Simulation summary

r2SCAN run on trigonal RaRhIrO6 in P312 finished: average volume per atom = 15.4 Å³ per atom
r2SCAN run on VMo2 in I4/mmm finished: avg. Bader vol. (V) = 10.8 Å^3, avg. Bader vol. (Mo) = 16.7 Å^3
r2SCAN+U+rVV10 run on triclinic Mn3(SeO3)4 in P-1 finished: average volume per atom = 13.9 Å³ per atom
r2SCAN run on Rb3Ag2CrBr9 in P-3m1 finished: mean combined spin moment of each Cr atom and the polarization it induces = 3.94 μB
r2SCAN+rVV10 run on tetragonal In4SnBi4 in I4/m finished: average volume per atom = 28.7 Å³ per atom
r2SCAN+rVV10 shifted to the HSE06 gap run on orthorhombic Ba2GaTiTe5 in Cmc21 finished: calculated absorption threshold measured from the band-gap energy = 0.06 eV, direct optical absorption onset E_onset at 10 μm⁻¹ = 1.91 eV, α at 589 nm (direct transitions only) = 13 per μm, photovoltaic efficiency limit of a 0.5 μm film from direct optical transitions = 30.7 %
r2SCAN+rVV10 run on BaPbMnS3 in Cmcm finished: average volume per atom = 26.4 Å³ per atom
r2SCAN run on rhombohedral Ba3Pd7Ga2 in R-3m finished: bare conduction-electron plasma energy E_p = 3.00 eV, minimum Drude plasma frequency over polarization directions = 2.46 eV, first (lowest) plasmon energy = 19.91 eV, percentage of solar radiation absorbed by an opaque slab = 47 %, luminous transmittance of a 10 nm thick film = 28 %, hyperbolic window width = 0.00 eV
r2SCAN+U run on orthorhombic CoFeF5 in Immm finished: cobalt electric field gradient (V_zz) = 10.2 ×10²¹ V/m², EFG asymmetry (Co) = 0.31, modulus of the cobalt nuclear quadrupole coupling e²Qq/h = 104 MHz, highest NQR transition frequency for Co = 22.0 MHz, iron electric field gradient (V_zz) = -1.12 ×10²¹ V/m², EFG asymmetry (Fe) = 0.84
r2SCAN run on tetragonal YRh4Ge6 in I-42m finished: R(450 nm) = 50 %, R(550 nm) = 50 %, R(633 nm) = 49 %, R(650 nm) = 48 %
r2SCAN+rVV10 run on tetragonal Rb2KTaSe4 in I-42m finished: electron occupation of the 4p subshell per rubidium atom = 6.0, centre of gravity of the occupied Rb 4p states with respect to the top of the valence band = -10.35 eV, electron occupation of the 3p subshell per potassium atom = 6.0, centre of gravity of the occupied K 3p states with respect to the top of the valence band = -13.24 eV, electron occupation of the 5d subshell per tantalum atom = 3.6, electron occupation of the 4p subshell per selenium atom = 4.8
r2SCAN+rVV10 run on C6H9KO8 in P21 finished: band gap pressure coefficient = -32.8 meV/GPa, calculated band-gap deformation potential dE_g/d ln V = 1.00 eV, calculated volume deformation potential of the minimum direct band gap = 0.73 eV, bulk modulus of elasticity = 30.5 GPa